First-principles data

With r²SCAN, we obtain for orthorhombic ordered AlP0.4As0.6 in Imm2 (remark: doubtful) a CBM effective mass of 0.32 m_0.